We ran HSE12 on a neutral vacant selenium site (Vac_Se) (next to 2 Ge and 1 Pd) in a sheet of GePdSe4 (simulation box of 36 atoms) (remark: doubtful) and found that its calculated widest band gap in the vicinity of the Fermi level is 0.848 eV.
We ran HISS on Fe2Pt3Al intermetallic (No. 65) and found that its DOS near EF (about ±0.4 eV) is 0.226 states/eV per atom, its spin polarization near EF is -21.16 % and its maximum local spin moment is 3.448 μ_B.
When a neutral Hf-on-V antisite in HfVO4 (P2/c) (24-atom cell) is calculated with DFT-HSE06 (remark: doubtful), the calculated widest band gap in the vicinity of the Fermi level is 2.644 eV.
When LaYCo2 intermetallic (No. 38) is calculated with DFT-HSE06, the DOS near EF (about ±0.2 eV) is 0.523 states/eV per atom and the ⟨vF⟩ is 3.249 10⁵ m/s.
We ran DFT-PBEsol on a neutral S-on-As antisite in Mo2AsS2 (P-1) (30-atom cell) and found that its DOS near EF (about ±0.4 eV) is 0.364 states/eV per atom.
When Pd6AuIn8 intermetallic (No. 148) is calculated with PET-OMat-S (machine-learned potential), the Hill shear modulus is 28.54 GPa, the Hill-averaged Young's modulus is 77.49 GPa, the C11 is 121.1 GPa, the C12 is 73.65 GPa, the C13 is 65.83 GPa and the C33 is 169.4 GPa.
When silicon replacing gallium (Si_Ga) (site 1 of 2) in Cu11Ga3 intermetallic (No. 6) (1 in every 6 substituted) is calculated with HSEsol, the DOS near EF (about ±0.4 eV) is 0.228 states/eV per atom.
We ran DFT-PBEsol on KLaZrSnO6 (I-4) (remark: doubtful: the cell and its end members may not have kept one structure) and found that its KLaSn2O6–KLaZr2O6 mixing energy (I-42m endmembers as reference) is -15.51 meV atom⁻¹.
We ran DFT-PBEsol on a neutral vacant fluorine site (Vac_F) in LiSrCrF6 (lithium strontium chromium fluoride) (No. 149) (27-atom simulation cell, with respect to the elemental phases) and found that its formation enthalpy is 5.1 eV.
We ran DFT-r2SCAN on oxygen replacing nitrogen (O_N) (site 2 of 8) in Ge3In2N8Zn3 (No. 6) (1 in every 16 substituted) and found that its substitution energy is -0.9 eV.
When the (001) surface of In3S2Se2 (No. 12) (6.6 Å thick film) is calculated with DFT-HSE06, the E_vac − EF is 4.7 eV.
When cadmium replacing aluminum (Cd_Al) (site 1 of 2) in barium aluminum tantalate (No. 166) (1 in every 4 substituted) is calculated with WC, the net magnetic moment of the simulation cell (spin only) is 0.965 μ_B and the maximum local spin moment is 0.148 μ_B.
We ran r2SCAN+rVV10 on NiAs-type PtSn (No. 194) and found that its DOS near EF (about ±0.4 eV) is 0.332 states/eV per atom.
When ordered Zr0.5Ti0.5Se2 (No. 10) is calculated with HLE17, the DOS near EF (about ±0.4 eV) is 0.217 states/eV per atom.
We ran DFT-HSE06 on germanium replacing arsenic (Ge_As) in AsBBaIr2 (No. 107) (1 in every 5 substituted) and found that its DOS near EF (about ±0.4 eV) is 0.275 states/eV per atom.
When the (001) surface of thallium triiodide (No. 62) (9.6 Å thick film) is calculated with DFT-HSE06, the mean nearest-neighbor separation is 3.049 angstrom, the slab thickness between the outermost nuclei is 9.679 angstrom and the minimum nearest-neighbour distance is 2.783 angstrom.
When HfPdAgAl intermetallic (No. 216) is calculated with optB86b-vdW, the calculated VBM–CBM gap is 0.0 eV.
We ran DFT-HSE06 on MgPt3O6 (magnesium platinum oxide) (No. 65) and found that its calculated widest band gap in the vicinity of the Fermi level is 1.408 eV and its calculated HOMO-LUMO gap is 1.408 eV.
When a neutral vacant hafnium site (Vac_Hf) (site 3 of 3) in CHf3N3Zr3 (No. 1) (simulation box of 30 atoms) is calculated with DFT-r2SCAN, the DOS near EF (about ±0.4 eV) is 0.435 states/eV per atom.
When the (110) surface of Ta4Rh (I4/m) (5.0 Å film) is calculated with HSE12+SOC (remark: doubtful: it includes the strain energy of another functional's geometry), the surface energy σ is 3.7 J m-2.
We ran DFT-r2SCAN on antimony replacing tungsten (Sb_W) (next to 4 S and 2 Se) in a sheet of SSeW (doped with 25% antimony) (remark: doubtful) and found that its E_vac − EF is 5.3 eV.
We ran DFT-HSE06 on the (010) surface of As4Ga4InN (No. 8) (3.9 Å thick film) (remark: doubtful: it includes the strain energy of another functional's geometry) and found that its surface energy σ is 0.4 J m-2.
When a neutral aluminum-on-copper antisite (Al_Cu) (next to 2 Al and 10 Cu) in Cu7Al intermetallic (No. 225) (simulation box of 32 atoms) is calculated with DFT-r2SCAN, the average nearest-neighbor outward relaxation at the defect site is 0.018 angstrom and the displacement d_max of the most displaced host atom is 0.091 angstrom.
We ran DFT-HSE06 on the (100) surface of KSnH (potassium tin hydride) (No. 40) (7.0 Å thick film) and found that its surface energy σ is 0.3 J m-2.